DFT results

Sb₂Se₂Te (R3m, no. 160) (+3.6% shear strain between [11-20] and [0001]) was studied in r²SCAN+D3(BJ), where its energy difference ΔE with respect to the unstrained lattice equals 2.206 meV atom⁻¹ and its shear component of the stress tensor equals 0.665 GPa.
Within PBEsol, In2AlBP4 (Amm2) is found to have a formation energy of -0.11 eV per atom.
NbV₂Si₆ (C222, no. 21) was studied in PET-OMat-S (machine-learned potential), where its wavenumber of the lowest-lying optical phonon at the Brillouin zone centre (negative if imaginary) equals 154.7 1/cm.
Within PBEsol, GdMnSi (P4/nmm, no. 129) (+1% biaxial strain in the (100) plane, other dimensions held) is found to have a DOS within ~0.2 eV of EF of 0.652 states/eV per atom, a spin polarisation in the vicinity of the Fermi level of -4.10 %, a max. atomic spin moment ms of 6.904 μB, an energy difference ΔE with respect to the unstrained lattice of 1.867 meV atom⁻¹ and a half-trace of the in-plane stress tensor (compression negative) of 1.845 GPa.